First-principles data

## CuAu-ordered CuInS2 in No. 115
HSE06 hybrid DFT results
calculated electronic band gap: 1.2 eV
measured: CuInS2 (I-42d): band gap = 1.57 eV

## GaB3As3Sb in P3m1
optB88-vdW results
mean atomic volume: 18 A^3/atom

## RhPtZnIn in No. 47
DFT (PBEsol) results
D(E) averaged from about 0.2 eV below to about 0.2 eV above EF: 0.262 states/eV per atom
Fermi-surface average of vF: 6.388 10⁵ m/s
VRH shear modulus G: 70.49 GPa
polycrystalline Young's modulus (Hill): 187.6 GPa
Drude ħω_p (rms average over x, y and z): 5.086 eV
directionally averaged resistivity–mean free path product: 15.33 10⁻¹⁶ Ω m²

## YLiO2 in P63/mmc
DFT-LDA results
electron effective mass m*: 0.49 mₑ

## InAl4P4As in No. 160
BEEF-vdW results
electron effective mass m*: 0.36 mₑ

## Al3BN2P2 in No. 115
HSE06 hybrid DFT results
calculated electronic band gap: 1.1 eV

## FeGeN2 in No. 194
r2SCAN meta-GGA results
heat of formation: 0.3 eV atom⁻¹

## TiNi3Pt in No. 8
EAM (force field) results
transverse elastic wave velocity in the polycrystal: 2.071 km s⁻¹
elastic Debye temperature θD: 298.6 K

## Ca4Mg2SSe5 in No. 12
DFT-LDA results
electron effective mass m*: 0.41 mₑ

## ordered Pt5Sn0.5Ge0.5 in No. 2
HSE06 hybrid DFT results
heat of formation: -0.3 eV atom⁻¹

## Cd2Al2S2Se3 in No. 164, at the lattice parameters of Mg2Al2S2Se3
DFT-LDA results
softest optical mode frequency at q = 0 (negative if unstable): 38.29 1/cm

## AuIrTe2 in No. 166
r2SCAN meta-GGA results
mean atomic volume: 27 A^3/atom

## RbCdInBr6 in No. 149
r2SCAN+D3(BJ)-ATM results
static dielectric constant κ: 7

## Ag3PO4 in No. 161
DFT-LDA results
calculated direct gap Eg,dir: 0.630 eV

## ordered GeS0.5Te0.5 in No. 160, P = 6 GPa
rVV10 results
mean atomic volume: 23 A^3/atom

## BAl3P3As in No. 25
BEEF-vdW results
heat of formation: -0.3 eV atom⁻¹